Calculated properties

According to r2SCAN molecular dynamics, the recoil ejection of MoF2 from the surface of clean Mo(110) + 4.8 F/nm² (whole MoF2 group kicked away from the surface along its normal, ligands shared with neighbours included, 10 Mo-Mo and 4 F-Mo surface bonds, Mo 1.37 Å below the topmost atom, 0.84 nm² slab cell at 0 K, single trajectory, 10.04 eV recoil) has a peak force opposing MoF2 ejection of 5.37 eV/Å, a MoF2 height relative to its initial position at maximum force of 0.790 angstrom, a polar ejection angle θ of MoF2 at the moment of escape of 9 degrees, an in-plane COM kinetic energy of the outgoing MoF2 as it escapes the surface of 0.02 eV, a kinetic part of the MoF2 rovibrational energy at escape of 0.45 eV and a kinetic energy in the slab upon escape of the MoF2 species of 0.74 eV.